DFT results

According to HSE06 hybrid DFT, a neutral In-site vacancy (V_In) (next to 2 N) in In₃NPAs in Cm, no. 8 (36 atoms/cell) (remark: doubtful: the moment doesn't fit the electron count, so bands are partly filled on this k-mesh) has a calculated widest band gap in the vicinity of the Fermi level of 0.277 eV, a calculated highest occupied to lowest unoccupied eigenvalue gap of 0.000 eV, a total spin moment per cell of 0.500 μB and a maximum atom-resolved spin moment of 0.077 μB.
According to OFR2, a neutral C-site vacancy (V_C) (site 2 of 2) in Al₃Nb₂Hf₄C₃ in C2/c, no. 15 (24 atoms/cell) has a N(E) within ~0.4 eV of EF of 0.500 states/eV per atom.
At the DFT (PBEsol) level, a Mg dopant on a Cu site (Mg_Cu) in HgCu₂GeS₂Te₂ in Fmm2, no. 42 (on 1 of 8 sublattice sites) shows a N(E) within ~0.4 eV of EF of 0.163 states/eV per atom.
According to DFT (PBEsol), BaAg3Te3 in R-3 has a N(E) within ~0.4 eV of EF of 0.563 states/eV per atom.
At the PBEsol+D3(BJ) level, AuCuCs₂Cl₆ in I4/mmm, no. 139 shows a cell volume per atom of 25 Å^3/atom.
According to HSE06 hybrid DFT, the InPd₃(0001) surface in P6₃/mmc, no. 194 (20.4 Å slab) has a N(E) within ~0.2 eV of EF of 0.302 states/eV per atom.
At the DFT (PBEsol) level, the Ni₃Pt₅Fe₂(110) surface in P4/mmm, no. 123 (7.6 Å slab) shows a surface energy γ of 2.5 J m-2.
At the DFT (PBEsol) level, Cd substituting for P in Mg2PN3 in Cmc21 (25% Cd) shows a total spin moment per cell of 3 μB and a maximum atom-resolved spin moment of 0.640 μB.
At the HSEsol level, the Al₂Ru₃Mo(110) surface in P4/mmm, no. 123 (4.2 Å slab) shows a N(E) within ~0.2 eV of EF of 0.628 states/eV per atom.
At the HSE06 hybrid DFT level, the GaPt₃Fe(001) surface in C2/c, no. 15 (6.6 Å slab) shows a N(E) within ~0.2 eV of EF of 0.296 states/eV per atom and a maximum atom-resolved spin moment of 3.709 μB.
At the BLYP level, the AlCrZrC(112̄0) surface in P6̄m2, no. 187 (7.7 Å slab) (remark: doubtful) shows a workfunction of 2.5 eV.
According to r2SCAN meta-GGA, Nb₂Ta in Cmmm, no. 65 has a cell volume per atom of 18 Å^3/atom.